DFT results

crystal & symmetry & theory & result \\
\hline
Na3GeTe3 & P21/c & r2SCAN+rVV10 & formation enthalpy -0.78 eV/atom \\
Ti12SnSb3 & Pmmm & r2SCAN & Ti 3d projected DOS at the Fermi level (states/eV per Ti atom) 1.02; Sn 5s projected DOS at the Fermi level (states/eV per Sn atom) 0.011; Sn 5p projected DOS at the Fermi level (states/eV per Sn atom) 0.18; Sb 5s projected DOS at the Fermi level (states/eV per Sb atom) 0.007; Sb 5p projected DOS at the Fermi level (states/eV per Sb atom) 0.093 \\